Q: What does DFT-HSE06 give for a vacant hafnium site (VHf) in ordered Hf$_{0.5}$Zr$_{0.5}$O$_2$ in Pc (polar orthorhombic phase, Hf and Zr in alternate (001) planes, charge -1, spin 1/2, about C1 symmetry, nucleus: Zr with 7 O at 2.07 to 2.42 Å, 3.26 Å from the atom with the most spin) (remark: the state is in doubt; the isotropic part is numerically unsure by about 3 MHz; the isotropic part lacks core polarization)?
A: The isotropic ⁹¹Zr hyperfine coupling a is 3.34 MHz.

Q: What does PBEsol on HSE06 geometries give for zirconium-site iron (FeZr) in m-ZrO$_2$ (charge +2, spin 3, about C1 symmetry, nucleus: Zr with 7 O at 2.04 to 2.28 Å, 3.13 Å from the atom with the most spin) (remark: hardly checked against measurements for such a metal; not a gapped ground state in this method; the isotropic part is numerically unsure by about 3 MHz; the isotropic part lacks core polarization)?
A: The isotropic ⁹¹Zr hyperfine coupling a is -2.62 MHz.